According to r2SCAN, AgFe$_3$O$_6$ (R3, No. 146) has a net moment of 0.30 μB/atom.